First-principles data

Crystal & Space group & Case & Method & r²SCAN adhesion energy per unit area on copper (111) [J m⁻²] \\
\hline
Ti$_{5}$Re$_{2}$B$_{6}$ & Cmmm & partner: Cu(111) & r2SCAN & 3.56 \\
TaV$_{5}$C$_{4}$ & C2/m & - & r2SCAN & 2.30 \\